Calculated properties

We ran harmonic transition-state theory on r2SCAN+rVV10//rev-vdW-DF2 on decomposition of Ti(C6H6)2* to Ti(C6H6)* + C6H6* on C54-structured TiSi2(111) with Si termination and a precoverage of 13.2 H/nm² (in-plane cell area 1.82 nm²) (remark: the same calculation in rev-vdW-DF2 missed its lab check on clean surfaces' barriers; the surface itself rearranges; the layer rearranges into a lower form than its reference; the layer has a lower arrangement that the search missed; counts from the reactant's rearranged layer; the search may have missed a lower arrangement of the layer; may include a further rebuilding of the surface; DFT didn't follow the whole path; the saddle is mainly another motion than the bond's breaking; may be too fast, as any rise to the separated fragments isn't counted) and found that its log₁₀ of the forward rate constant kf (s⁻¹) at 200 °C is 3.8, its log₁₀ of the forward rate constant kf (s⁻¹) at 300 °C is 5.2 and its log₁₀ of the forward rate constant kf (s⁻¹) at 400 °C is 6.1.

When the reaction 3 HfCl4(g) + 4 NH3(g) → Hf3N4(s) + 12 HCl(g) is calculated with r2SCAN+rVV10//rev-vdW-DF2 (remark: this method missed its lab check, putting depositions too far uphill), the electronic energy change of the reaction, ΔE is 8.38 eV, the thermodynamic driving force as ΔG of reaction at 200 °C, each gas at 1 bar is 4.75 eV, the thermodynamic driving force as ΔG of reaction at 300 °C, each gas at 1 bar is 4.23 eV and the thermodynamic driving force as ΔG of reaction at 400 °C, each gas at 1 bar is 3.70 eV.

When the reaction H2O(g) → O(surface) + H2(g) on Ge(100)-(2×1), with one H on each dimer atom, after adsorbing 18.8 O per nm² (1.28 nm² cell) is calculated with (RPA+rSE)@PBEsol//r2SCAN+rVV10 (remark: r2SCAN+rVV10 missed its lab check on metals; a rebuilt layer, which a real surface needn't reach), the avg. reaction energy, zero to current coverage is -0.46 eV.

We ran r2SCAN with HSE06 band edges on potassium at an interstitial site in InAl3P4 (P-43m, #215) (ordered alloy, under the most favorable growth conditions for the defect, Δμ_K = -0.84 eV relative to the elemental phase) (remark: a lower state may be missing; not checked against measurements) and found that its defect formation energy ΔHD,q (q = +1, EF = EV) is 2.66 eV and its defect formation energy at mid-gap is 3.86 eV.

We ran r2SCAN molecular dynamics on a recoiling Si atom in SiC (P63mc) (4H polytype, on one of the polytype's inequivalent sites, bonded to 4 C, 192-atom cell at 0 K, kicked about 3° off [11-20], 37° from pointing at a bonded neighbour, on a line that passes 0.2 Å from the Si atom 3.1 Å ahead, one trajectory after a recoil of 56.3 eV) and found that its PKA kinetic energy at t = 3.44 fs is 50.10 eV, its PKA kinetic energy at t = 5.2 fs is 43.66 eV, its PKA kinetic energy at t = 7.71 fs is 35.84 eV, its PKA kinetic energy at t = 11.21 fs is 18.71 eV, its PKA kinetic energy at t = 16.75 fs is 9.14 eV and its PKA kinetic energy at t = 24.91 fs is 5.19 eV.

When the transition state of the gas-phase ligand exchange Cu(dmap)2 + AlH(CH3)2 → CuH(dmap) + Al(dmap)(CH3)2 (doublet path, step 2 of 2; dmap: 1-dimethylamino-2-propoxide) is calculated with ωB97X-D3(BJ), the unsigned imaginary frequency νi is 97 cm-1, the Hirshfeld partial charge summed over the first reactant's atoms is 0.20 e and the summed atomic spin populations Σρ_spin of the reactant 1 fragment is 0.82.

We ran HSE06 on r2SCAN geometries on an O atom (bonded to 2 In and 2 Ga; 3.53 Å from the defect) at an O vacancy (charge +2; the missing O was bonded to 1 In and 2 Ga; nearest metals Ga at 1.9 Å, In at 2.2 Å, Ga at 2.3 Å, Ga at 3.2 Å and Ga at 3.3 Å) in non-crystalline In-Ga oxide of metal composition In:Ga = 1:5 (remark: such values missed their lab check; a learned potential made the glass) and found that its ¹⁷O QCC (C_Q) is 3.30 MHz.

We ran RPBE//r2SCAN+rVV10 on the reaction H(g) → H(surface) on clean ZrN(100) surface after uptake of 1.2 H atoms/nm² (surface area of 0.84 nm² per cell) (remark: not checked against measurements) and found that its avg. reaction energy, zero to current coverage is -2.32 eV.